Within r2SCAN-D4//PBE0-D3(BJ), the gas-phase reaction Ti(MeCp)(NMe2)3 → Ti(MeCp)H(NMe2)2 + MeN=CH2 (remark: not checked against measurements) is found to have a Δ‡H at 298 K (one step) of 205.5 kJ mol⁻¹.
a two-atom system of uncharged Zr and Ag in free space (lowest electronic state found, classical scattering by the repulsive part of the potential, Ag striking Zr at rest, by laboratory energy) was studied in scalar-relativistic r2SCAN (remark: not checked against measurements), where its nuclear stopping cross-section Sn(E) at E = 218 eV equals 519 eV Å², its nuclear stopping cross-section Sn(E) at E = 655 eV equals 1010 eV Å², its nuclear stopping cross-section Sn(E) at E = 2182 eV equals 1940 eV Å² and its nuclear stopping cross-section Sn(E) at E = 6547 eV equals 3110 eV Å².
Within ωB97X-D3(BJ), the gas-phase ligand exchange MoCp(CO)2(NO) + AlCl3 → MoCl(CO)2(NO) + AlCpCl2 is found to have a d(Mo–Cl) of the new bond in the first product of 2.31 Å, a MBO(Mo–Cl) for the new bond in the first product of 0.88, a Hirshfeld partial charge on the Mo atom of the first product of 0.47 e, an Al-C distance (new bond, second product) of 2.19 Å, a Mayer bond index for the Al-C bond formed in the second product of 2.18 and a net charge on Al in the second product from Hirshfeld population analysis of 0.46 e.
Within RPBE on r2SCAN+rVV10 geometries, lone silver adatom on suspended monolayer 1H-WSe2 with one W and three of its coordinating Se atoms missing, cut from the upper surface (remark: not checked against measurements; leaving the opening costs more) is found to have a through-sheet diffusion barrier from above, starting at the landing site of 0.26 eV and a through-layer migration barrier for an atom landing on the lower face, relative to its landing site of 0.18 eV.
Within RPBE on r2SCAN geometries, vacancy-mediated migration of Cr in tetragonal CuAl2 [I4/mcm] (on Al's site, paired with a vacancy of Al) (remark: not checked against measurements; an upper bound; activation energies built on it missed their lab check) is found to have an activation energy for migration within the (110) plane of 0.99 eV, an upper bound on the barrier to 3D long-range migration, Em of 1.51 eV and an energy of the highest solute–vacancy exchange transition state above the lowest-energy solute–vacancy pair of 0.91 eV.
the gas-phase protolysis CoCp2 + HCOOH → Co(HCOO)Cp + CpH was studied in r2SCAN-D4//ωB97X-D3(BJ) (remark: the same calculation in ωB97M-V missed its lab check on activation energies; the saddle lies below the separated products; part of the path wasn't followed, so the barrier may be higher), where its activation enthalpy ΔH‡ at 298 K for the doublet pathway from isolated reactants equals 60.2 kJ mol⁻¹.
wurtzite GaN with 16.7% Gd on the cation sublattice ((0001) film at -3% biaxial strain, one quasi-random Ga40Gd8N48 cell, lowest unconstrained path found for polarization reversal in 48 formula units) was studied in PBEsol (remark: not checked against measurements), where its ΔEsw (switching barrier) equals 93.2 meV per formula unit.
Within LDA on r2SCAN+rVV10 geometries, the 180-degree domain wall lying in (110) in ferroelectric Pca21 Zr0.75Hf0.25O2 (with the tetragonal pattern kept and the polar layers in register, cations ordered with one Hf in each 12-atom cell) (remark: not checked against measurements; the cell's two walls differ) is found to have an areal energy density of the domain wall of 312.4 mJ/m² and a barrier to translate the whole wall by one step with each O remaining in its original cation tetrahedron of 60.1 mJ/m².
Within rev-vdW-DF2, SiHF2(ads) on hex. MoSi2(10-11) (Si-term.) (remark: the surface itself rearranges; a pose with a barely broken bond is lower; some starts fell apart, so it may be short-lived) is found to have a total net Bader charge summed over the adsorbate atoms of -0.42 e, a ΔΦ (after minus before adsorption) at one adsorbate per 1.07 nm² of 0.17 eV and a highest adsorbate normal-mode frequency (harmonic approximation) of 1427 1/cm.
Within ωB97M-V//r2SCAN+rVV10, trimethyl(pyrrolidino)silane adsorbed on β-Si3N4(0001) with 6.0 NH2 and 6.0 NH per nm² (coverage 0.67 per nm², intact) (remark: not checked against measurements) is found to have an adsorption energy E_ads (negative = exothermic) of -0.71 eV.
an isolated slab with 8 metal-atom layers built from bulk ferroelectric Pca21 Hf0.5Zr0.5O2 in the (010) orientation (polar axis c, Hf and Zr in alternate planes, with 2 H2O taken up on each face per 27 Å² cell) was studied in one-shot HSE06 on r2SCAN+rVV10 orbitals and geometries (remark: not checked against measurements; sensitive to the arrangement of H; the k-mesh can miss a band edge), where its bulk-referenced electron affinity (average of the two surfaces) equals 1.94 eV.
Within r2SCAN+rVV10, the reaction Si-CH3 + H2 → Si-H + CH4 of one molecule with one Si-CH3 bond in amorphous carbon-doped silicon oxide (SiCOH) with a methyl/Si molar ratio of one third (represented by Si30C10O55H30) (at one 1.83 Å bond picked for a low transition state, with the attacked Si bonded to 3 O and 1 C, and the leaving C to 3 H and 1 Si at angles of 107°, 112° and 113° to the bond, before the molecule comes) (remark: the glass is a bond-switching model) is found to have a Bader charge on Si at the site of attack of 3.16 e and a Bader charge of the leaving carbon of -0.75 e.
The band of the Si-H stretch of SiH bonded to three Si (one mode per cell) at the reacting site after the step SiH3CH3(g) → SiH2CH3* + H* (at neighbouring atoms of two dimers in one row (bare Si and bare Ge)) on Si(001)-2×1 surface without adsorbates (2.4 nm² cell) was studied in rev-vdW-DF2 (remark: not checked against measurements; the product may have lower forms), where its infrared band strength per cell for out-of-plane polarisation equals 12 km/mol.
a shorted capacitor of polar (Pca21) HfO2 (001) between B-ended ZrB2(0001) electrodes (8 cation planes thick, AlB2-type ZrB2 strained to fit the film, abrupt single-domain model, polarization counted from cubic fluorite, planes counted from the interface that the polarization points away from) was studied in r2SCAN+rVV10 (remark: not checked against measurements), where its out-of-plane polar displacement of cations relative to anions in cation layer 2 equals 0.31 Å, its out-of-plane polar displacement of cations relative to anions in cation layer 3 equals 0.33 Å, its out-of-plane polar displacement of cations relative to anions in cation layer 4 equals 0.34 Å, its out-of-plane polar displacement of cations relative to anions in cation layer 5 equals 0.34 Å, its out-of-plane polar displacement of cations relative to anions in cation layer 6 equals 0.35 Å and its out-of-plane polar displacement of cations relative to anions in cation layer 7 equals 0.34 Å.
Within r2SCAN + Boltzmann transport with a constant mean free path, cubic CaPd3O4 [Pm-3n] (r2SCAN structure) (remark: not checked against measurements; it has a gap, or nearly one, in some functional, so may be no metal) is found to have a three-axis-averaged transverse orbital Δρ/ρ(0) at Bℓ = 100 T nm (ℓ the mean free path) of 4.2 %, a three-axis-averaged transverse orbital Δρ/ρ(0) at Bℓ = 1000 T nm (ℓ the mean free path) of 150 %, a longitudinal orbital magnetoresistance Δρ/ρ at Bℓ = 100 T nm, averaged over three axes of 1.4 % and a longitudinal orbital magnetoresistance Δρ/ρ at Bℓ = 1000 T nm, averaged over three axes of 20 %.
an Ir atom dissolved interstitially in amorphous Ru50Ti50 (relaxed from the largest voids, mean over sites) was studied in PBEsol on r2SCAN geometries (remark: the same calculation in r2SCAN missed its lab check; a learned potential made the glass; single hops understate the barrier to diffusion), where its min Em (single hop) equals 1.36 eV.